DFT results

formula & system & method & remark & local cation–anion polar displacement normal to the interface at cation plane 2 [Å] & local cation–anion polar displacement normal to the interface at cation plane 3 [Å] & local cation–anion polar displacement normal to the interface at cation plane 4 [Å] & local cation–anion polar displacement normal to the interface at cation plane 5 [Å] & local cation–anion polar displacement normal to the interface at cation plane 6 [Å] & local cation–anion polar displacement normal to the interface at cation plane 7 [Å] \\
\hline
orthorhombic (Pca2_1) Hf$_{0.5}$Zr$_{0.5}$O$_2$(001) ferroelectric capacitor with Ta-terminated TaN(111) electrodes at zero bias & 8 cation planes thick, ordered alloy, rock-salt TaN strained to fit the film, abrupt single-domain model, polarization counted from cubic fluorite, with 1/2 O added and 1/2 H added for each outermost cation at its top interface, polarized toward the top interface, planes counted from the interface that the polarization points away from & r²SCAN+rVV10 & not checked against measurements; an electrode reconstructed & 0.29 & 0.30 & 0.30 & 0.30 & 0.30 & 0.29 \\
polar o-phase (Pca21) Hf$_{0.5}$Zr$_{0.5}$O$_2$(001) with CoAl(110) top and bottom contacts shorted together & 8 cation planes thick, ordered alloy, CsCl-type CoAl strained to fit the film, abrupt single-domain model, polarization counted from cubic fluorite, polarized from bottom to top, with one O vacancy in the outermost layer at the top interface, one per 79 Å², neutral cell, planes counted from the interface that the polarization points away from & r²SCAN+rVV10 & not checked against measurements; the electrode is strained by up to 6.9%; the defect may be spread over several sites & 0.32 & 0.33 & 0.33 & 0.34 & 0.34 & 0.34 \\
polar Pca2_1 Hf$_{0.5}$Zr$_{0.5}$O$_2$(001) slab between the (110) faces of two molybdenum electrodes shorted together & 8 cation planes thick, ordered alloy, bcc Mo strained to fit the film, single domain, polarization counted from cubic fluorite, with Sn in place of all the outermost cations at its top interface, polarized toward the top interface, planes counted from the interface that the polarization points away from & r²SCAN+rVV10 & not checked against measurements; an interface reacted & 0.28 & 0.29 & 0.30 & 0.30 & 0.30 & 0.30 \\
orthorhombic (Pca2_1) HfO$_2$(001) ferroelectric capacitor with Ti-terminated TiN(111) electrodes at zero bias & 8 cation planes thick, rock-salt TiN strained to fit the film, abrupt single-domain model, polarization counted from cubic fluorite, with 1/2 F added for each outermost cation at its top interface, polarized toward the top interface, planes counted from the interface that the polarization points away from & r²SCAN+rVV10 & not checked against measurements & 0.26 & 0.27 & 0.27 & 0.28 & 0.28 & 0.27 \\